Crystal; Symmetry; Theory; Remark; Reciprocal of the direction-averaged inverse hole effective mass [m₀]
GeN4SiZn2; Pc; vdW-DF3-opt1; -; 1.075
S5Se3Sn4; Pm; vdW-DF-C09; -; 0.643
As2O7Sc2Sr; R32; TASK; -; 2.199
BeN2OSr3; P4/mmm; r2SCAN meta-GGA; -; 0.745
Li4CuAsBrCl; Imm2; DFT-LDA; -; 0.842
Cl2HY; P63/mmc; LDA+U+SOC; -; 1.359
CdHgS4Zn2; R3m; TASK; -; 0.497
HfSnPtSe6; R3; r2SCAN+D3(BJ); -; 0.563
RbK4F5; C2/m; r2SCAN meta-GGA; doubtful; 2.929
RbKO2; C2/c; DFT-LDA; doubtful; 4.121
N4Sr2TiZr; P4mm; TASK; -; 0.612
As2B4PSb; Pmm2; DFT-LDA; -; 0.249